Computed values

| crystal | space group | case | functional | remark | result |
|---|---|---|---|---|---|
| the aqueous conversion of [Ce(HO2)2(H2O)5]⁺ (distorted tricapped trigonal prismatic, doublet, ligand bound by 2 O and 2 OH, protonated at coordinated O ×2) to [Ce(HO2)2(H2O)4]⁺ (square antiprismatic, doublet, ligand bound by 2 O and 2 OH, protonated at coordinated O ×2) | - | balanced by liquid water; ligand, in any protonation state: peroxide | r2SCAN-D4/SMD//B3LYP-D4 with no outer waters | not checked against measurements; Ce's f orbital was held fixed, which can move it by several kJ/mol | change in standard Gibbs free energy at 25 °C -10.0 kJ/mol |
| hydroxylated monoclinic ZrO2(-111), with 4.5 bridging OH per nm² | - | reaction Ru(tmm)(CO)3 → Ru(tmm)(CO)2* + CO (Ru(tmm)(CO)3 = tricarbonyl(trimethylenemethane)ruthenium), 1.33 nm² cell | r2SCAN+rVV10 | - | partial charge of the reacting O atom at the transition state from Bader analysis -1.26 e; partial charge of the reacting Ru atom at the transition state from Bader analysis 0.89 e; partial charge of the reacting C atom at the transition state from Bader analysis 1.05 e |
| a 3-atom W cluster on bare cubic TaN(100), distorted | - | lowest form found, unreacted with the surface | RPBE | the same calculation in r2SCAN+rVV10 missed its lab check; rests on an intact structure that is metastable against reacting with the surface; a soft, vacancy-free slab, unlike the real crystal | energy gain per atom on clustering of isolated adatoms (positive if clustering is favorable) 1.26 eV; dissociation energy for loss of one atom as an isolated adatom 1.92 eV; excess energy per atom relative to the bulk metal 2.67 eV; per-atom atomisation energy of the adsorbed cluster into gas-phase atoms, leaving the clean slab 4.99 eV |
| SiO2 on Si(001) (model 3) | - | Si dangling bond (backed by three Si, a centre of the Pb family) with added OH near the interface, 0.9 Å into the Si from interface 1 | HSE06 | one site in one model | spin-only total magnetic moment of the supercell, charge state 0 0.00 μ_B |
| *CH₃C(CH₃)N → *CH₃C(CH₂)N + *H over Co(0001) | - | - | r2SCAN+rVV10//rev-vdW-DF2 | not checked against measurements | reaction energy E_rxn, non-interacting separate adsorbates -0.24 eV |
| the aqueous reaction HOOCCOOH + Zn(OH)(OIn(OH)2(H2O))(H2O)2 → Zn(OH)(OC(O)(C(O)(OH)))(H2O)2 + In(OH)3(H2O) | - | undissociated molecules at 1 mol/L in pure water, no explicit solvent | ωB97M-V/C-PCM//B3LYP-D4 | checked against only a few measurements | ΔG_rxn at 25 °C 21.5 kJ/mol |
| two-atom system of uncharged Fe and Os in free space | - | collision: head-on, energy: CM frame, electronic state: lowest found | scalar-relativistic MP2 | not checked against measurements; lacks spin-orbit coupling, which matters here; less sure, as one determinant describes the pair poorly; far from CCSD(T), as second order isn't enough | turning-point distance for a collision energy of 1 eV 1.556 angstrom; turning-point distance for a collision energy of 3 eV 1.512 angstrom; turning-point distance for a collision energy of 10 eV 1.405 angstrom |
| gaseous AsOBr | - | name: bromooxoarsenic | ωB97X-D3(BJ) | - | As–O distance 1.599 angstrom; As–Br distance 2.337 angstrom; Br–As–O interatomic angle 106 ° |
| Te-doped m-HfO₂ (P21/c), 6.25 cat% Te | - | σ = 0, single SQS configuration, Hf₃₀Te₂O₆₄ | r2SCAN+rVV10 | not checked against measurements | direction-averaged optical permittivity 4.70 |
| process Al(Me-amd)(CH₃)₂_ad → Al(Me-amd)(CH₃)_ad + CH₃_ad on the Al/Sc-terminated Al₃Sc(111) slab | - | Me-amd: N,N'-dimethylacetamidinate | r2SCAN+rVV10//rev-vdW-DF2 | this method puts whole depositions too far uphill | reaction energy E_rxn, non-interacting separate adsorbates -0.26 eV |
| c-C(CH₃)(NCH₃)N(CH₃)Si/Ru(101̄1) | - | - | rev-vdW-DF2 | a pose with a barely broken bond is lower; some starts fell apart, so it may be short-lived | nearest-neighbour N_ads–Ru_surf distance 2.11 angstrom; nearest-neighbour C_ads–Ru_surf distance 2.21 angstrom; nearest-neighbour Si_ads–Ru_surf distance 2.37 angstrom; r_max(C–N), adsorbate-internal bonds 1.48 angstrom; adsorbate C–C bond length 1.53 angstrom; C–Si bond length in the adsorbate 2.41 angstrom |
| gas-phase dissociative electron attachment e⁻ + 2-C4F6 → CF3CC⁻ + CF3 | - | parent molecule: hexafluoro-2-butyne | ωB97M-V//ωB97X-D3(BJ) | not checked against measurements | thermodynamic threshold (T = 0 K) 1.32 eV |
| gas-phase reaction GeH2(thf) → GeH2 + THF | - | thf: tetrahydrofuran | a collision-limit estimate on ωB97M-V//PBE0-D3(BJ) | not checked against measurements | upper-bound log10 k(p→∞) at 200 °C, with k in s⁻¹ 8.7; upper-bound log10 k(p→∞) at 300 °C, with k in s⁻¹ 10.1; upper-bound log10 k(p→∞) at 400 °C, with k in s⁻¹ 11.0 |
| amorphous Ga-Zn oxide (Ga:Zn = 1:1) | - | Zn atom (bonded to 4 O at 1.93 to 1.98 Å), defect-free, quenched sample 2 | LAK on r2SCAN geometries | such values missed their lab check; a learned potential made the glass | ⁶⁷Zn quadrupolar coupling constant C_Q -7.0 MHz |
| aqueous Hf-O scission with H₂O₂ as the etching species (no O-O cleavage, Hf(OH)₂F-OHf(OH)₃ cluster for HfO₂) | - | microsolvated by 3 extra waters, 1 mol/L etchant, metal binds the entering ligand first | ωB97M-V/C-PCM//B3LYP-D4 | this method missed its lab check; the change with temperature is unreliable; the metal has fewer neighbors than in many solids, so may react far more easily than its film; the metal may hold too few waters; ωB97M-V's barriers on metals are below measured ones; forms with a further bridge, which can be much lower, were left out | base-10 logarithm of the per-bond Eyring rate in s⁻¹ at 80 °C and an etchant concentration of 1 mol L⁻¹ 2.3 |
| a-InGaZnO (In:Ga:Zn = 1:3:6) | - | O atom (bonded to 4 Zn at 1.94 to 2.02 Å), melt-quench model no. 4, without defects | r2SCAN with semicore states | such values missed their lab check; a learned potential made the glass | nuclear quadrupole coupling constant C_Q of ¹⁷O -2.20 MHz |
| the reaction HF* → F* + H* on Si-terminated tetragonal MoSi2(112) precovered with 14.5 F per nm² | - | 1.24 nm² cell | harmonic transition-state theory on RPBE//rev-vdW-DF2 | the surface itself rearranges; an adsorbed state may be short-lived; the layer has a lower arrangement that the search missed; the layer rearranges into a higher form than its reference, and a lower one may exist; may include a further rebuilding of the surface | decadic logarithm of the forward rate coefficient in s⁻¹ at 200 °C 0.9; decadic logarithm of the forward rate coefficient in s⁻¹ at 300 °C 2.8; decadic logarithm of the forward rate coefficient in s⁻¹ at 400 °C 4.1 |
| the reaction CNH2* → CNH* + H* on Si-terminated C49-TiSi2(021) (axes a < c < b) | - | - | harmonic transition-state theory on rev-vdW-DF2 | this method missed its lab check on barriers | decadic logarithm of the forward rate coefficient in s⁻¹ at 200 °C 4.3; decadic logarithm of the forward rate coefficient in s⁻¹ at 300 °C 5.9; decadic logarithm of the forward rate coefficient in s⁻¹ at 400 °C 7.1; log10 of the reverse rate constant in s⁻¹ at 300 °C, per site at unit coverages 3.2 |
| alpha-quartz silicon(IV) oxide | P3₂21 | C–As defect pair (CSi–AsSi), charge 0, spin 1/2, about C1 symmetry, nucleus: As with 4 O at 1.73 to 1.90 Å, part of the defect and with the most spin | HSE06 | this charge is never the stable one | ⁷⁵As NQCC -92.5 MHz; electric field gradient asymmetry parameter 0.16; Voronoi spin population of the atom 0.379 electrons; s contribution to the site's PAW-sphere spin magnetisation 0.158 electrons; local p-channel spin population (PAW-sphere projection) 0.087 electrons; atomic d spin population ρ_d (PAW sphere) 0.012 electrons |
| bare amorphous InGaZnO4 | - | surface O atom (bonded to Ga and In, and to Si of the adsorbate; 0.1 Å below the adsorbate-free surface's top heavy atom) beside intact adsorbed Si2Cl6, coverage 0.86 per nm² | HSE06 ΔSCF on r2SCAN+rVV10 geometries | its lab check passed, but had no case like this; one small patch, and a learned potential made the glass; at best metastable, as a reacted form is lower | binding energy E_b of the oxygen 1s level with respect to the vacuum level of the surface without adsorbates (calibrated to one measured line) 537.75 eV; XPS chemical shift of O 1s from the substrate component 1.71 eV |
| amorphous TiO₂ surface with an OH density of 4.1 nm⁻² | - | reaction O-H* + Ru(EtCp)2 → O-Ru(EtCp)* + EtCpH (Ru(EtCp)2 = bis(ethylcyclopentadienyl)ruthenium) at a full inhibitor layer of butanethiol (bound by BuSH + OH* → C4H9S* + H2O; 2.7 per nm²), 1.46 nm² supercell, gas pressure 10 Pa | transition-state theory on optB88-vdW//r2SCAN+rVV10 | not checked against measurements; an unconfirmed saddle; one patch of a glass that a learned potential made; the separated products may be too high; with estimated vibrations | log10 of the net rate per site in s⁻¹ at 150 °C, ignoring competing reactions -16.8; log10 of the net rate per site in s⁻¹ at 250 °C, ignoring competing reactions -13.4; log10 of the net rate per site in s⁻¹ at 350 °C, ignoring competing reactions -11.4 |
| gas-phase reaction Hf(MeCp)2Me(OMe) → Hf(MeCp)Me(OMe) + MeCp | - | - | a collision-limit estimate on r2SCAN-D4//PBE0-D3(BJ) | not checked against measurements | upper-bound log10 k(p→∞) at 200 °C, with k in s⁻¹ -18.4; upper-bound log10 k(p→∞) at 300 °C, with k in s⁻¹ -11.4; upper-bound log10 k(p→∞) at 400 °C, with k in s⁻¹ -6.5 |
| amorphous indium zinc oxide with an atomic In:Zn ratio of 1:1 | - | O atom (bonded to 3 In and 1 Zn at 2.02 to 2.19 Å), melt-quench model no. 3, without defects | r2SCAN | such values missed their lab check; a learned potential made the glass | nuclear quadrupole coupling constant C_Q of ¹⁷O -3.02 MHz; quadrupolar asymmetry parameter η_Q 0.80 |
| electron-induced dipolar dissociation of gaseous BHCl into H⁻ and BCl⁺ | - | - | CCSD(T)//ωB97X-D3(BJ) | not checked against measurements | thermodynamic threshold (T = 0 K) 11.84 eV |